{"formula": "beta-Si3N4", "case": "Ir_i, charge -2, spin 1/2, about C3h symmetry, nucleus: Ir with 3 Si at 2.45 Å and 3 N at 2.57 Å, part of the defect and with the most spin", "xc": "HSE", "remark": "transition-metal guests' couplings missed their lab check; this charge is never the stable one; the orbital term is left out, and may be large; the isotropic part lacks core polarization; in a test radical the isotropic part was over 25% off the all-electron value", "anisotropic ¹⁹³Ir hyperfine constant b (A∥ = a + 2b) [MHz]": -2.77}
{"formula": "wurtzite GaN", "case": "Ir_i, charge +2, spin 1/2, about Cs symmetry, nucleus: Ir with 3 N at 1.74 to 2.18 Å and 4 Ga at 2.33 to 2.73 Å, part of the defect and with the most spin", "xc": "DD-PBE0 on HSE06 geometries", "remark": "transition-metal guests' couplings missed their lab check; this charge is never the stable one; the orbital term is left out, and may be large; the isotropic part lacks core polarization", "anisotropic ¹⁹³Ir hyperfine constant b (A∥ = a + 2b) [MHz]": -18.1}